Calculated properties

- monoclinic Ga$_2$AlAs$_3$ (gallium aluminum arsenide) (#8): DFT (r2SCAN) (remark: doubtful: it includes the strain energy of another functional's geometry) energy relative to the Imm2 order -0.312 meV/atom
- cubic LiMn$_2$S$_4$ (lithium manganese sulfide) (#227): DFT (PBE) magnetic moment 0.72 μB per atom